According to DFT-r2SCAN, SnSc3 (I4/mmm, No. 139) has a number of 3d electrons per scandium atom in filled states of 1.9, an EF-referenced center of mass of the occupied Sc 3d partial DOS of -1.11 eV, a number of 5s electrons per tin atom in filled states of 1.4, an EF-referenced center of mass of the occupied Sn 5s partial DOS of -7.77 eV, a number of 5p electrons per tin atom in filled states of 3.4 and an EF-referenced center of mass of the occupied Sn 5p partial DOS of -2.54 eV.

According to r2SCAN+rVV10, CsCuPaTe3 (Cmcm) has a number of 5p electrons per cesium atom in filled states of 6.0, a cesium 5p band centre (filled states only, valence band top at zero) of -9.24 eV, a number of 3d electrons per copper atom in filled states of 9.8, a copper 3d band centre (filled states only, valence band top at zero) of -2.55 eV, a number of 6d electrons per protactinium atom in filled states of 2.6 and a number of 5f electrons per protactinium atom in filled states of 1.9.

According to DFT-r2SCAN, TiAlCa2Si2O9F (P1, No. 1) has a number of 3p electrons per aluminum atom in filled states of 0.6, an aluminum 3p band centre (filled states only, valence band top at zero) of -4.18 eV, a number of 3d electrons per titanium atom in filled states of 2.0, a titanium 3d band centre (filled states only, valence band top at zero) of -3.15 eV, a number of 3p electrons per silicon atom in filled states of 0.9 and a silicon 3p band centre (filled states only, valence band top at zero) of -3.82 eV.

According to DFT-r2SCAN, Sc3Zr3MnTe2 (P-62m) has a number of 5s electrons per tellurium atom in filled states of 1.6, an EF-referenced center of mass of the occupied Te 5s partial DOS of -13.07 eV, a number of 5p electrons per tellurium atom in filled states of 4.3 and an EF-referenced center of mass of the occupied Te 5p partial DOS of -4.99 eV.